Within HSE06, a (111)-oriented film of La6CSb2 (~12 Å thick, indexed on the ordered crystal's axes, outermost La replaced by Gd) is found to have a net magnetic moment of 2.59 μB per atom.